Q: What does r²SCAN+rVV10 give for the sodium cobalt oxide NaCo3O6 [Cm]?
A: The maximum local moment m_max is 0.78 μB, the magnetisation μ0M is 0.00 T and the energy by which FM order is favored over the best competing order is -13 meV per magnetic atom.

Q: What does optB86b-vdW give for the yttrium indium bromide YInBr4 [I41/a]?
A: The calculated energy band gap is 2.9 eV.

Task: estimate the DFT-r2SCAN result for B5SeS4 [C2/m].
Answer: V/N 15 Å^3/atom

Task: estimate the DFT-r2SCAN result for KBaCeBiO6 [F-43m].
Answer: V/N 16 Å^3/atom

Task: estimate the a learned potential, on a structure that the potential relaxed and DFT didn't result for RbTaOF4 [C2/m].
Answer: volume after relaxation with a machine-learning interatomic potential instead of DFT 15.61 Å^3/atom, formation energy from a machine-learning potential on its own relaxed structure without DFT relaxation -3.320 eV per atom and ΔE_MLIP vs. competing phases (MLIP-relaxed, not DFT-relaxed) 40 meV per atom

Task: estimate the DFT-r2SCAN result for V3Co2Ru4Be3 intermetallic [P-3m1].
Answer: E_form -0.4 eV per atom

Q: What does DFT-PBE give for ZrBr [C2/m]?
A: The ρ is 5.45 g/cm³, the E_hull (compound itself excluded from the hull) is 148 meV per atom, the cohesion energy is 4.66 eV per atom and the electronic density of states at the Fermi level N(EF) is 0.57 per eV per atom.

Task: estimate the DFT-PBE result for HfSn(PO4)2 [C2].
Answer: net magnetization 0.0 μB per atom

Task: estimate the DFT-r2SCAN result for the mercury nickel tungsten oxide Hg2NiWO6 [R3].
Answer: E_form -1.2 eV per atom

Q: What does DFT-HSE06 give for LuAl2SbTe6 [Pm]?
A: The calculated energy band gap is 1.2 eV.

Q: What does r²SCAN+rVV10 give for the cesium sodium beryllium oxide CsNaBe2O3 [P-1]?
A: The calculated energy band gap is 2.9 eV.

Q: What does DFT-r2SCAN give for the silver telluride AgTe [Cmcm]?
A: The net magnetization is 0.0 μB per atom.

Task: estimate the DFT-r2SCAN result for the lithium magnesium nitride Li9Mg7N8 [F-43m] (remark: the magnetic order is undecided).
Answer: net magnetization 0.0 μB per atom

Q: What does DFT-r2SCAN give for GdMg4Pd3Ag2 intermetallic [P2/m]?
A: The V/N is 18 Å^3/atom.

Task: estimate the DFT-r2SCAN result for the barium lanthanum rhodium silicide BaLaRh4Si4 [Cmmm].
Answer: net magnetization 0.0 μB per atom

Q: What does DFT-r2SCAN give for the potassium copper tin antimonide K4Cu4Sn5Sb7 [P3m1] (NM calculation)?
A: The E_form is -0.2 eV per atom.